Calculations on Au6CdZrSe6 (R3) (at 2 GPa) with HSEsol yield a computed smallest direct gap of 1.104 eV.